Computed values

r²SCAN+rVV10 run on pristine Pt(111) surface, reaction TaCl5 → TaCl4* + Cl* (dissociative adsorption), 1.07 nm² cell (remark: its electronic state is in doubt) finished: Bader charge of the reacting Pt atom at the transition state = -0.29 e, Bader charge of the reacting Ta atom at the transition state = 2.34 e, Bader charge of the reacting Cl atom at the transition state = -0.41 e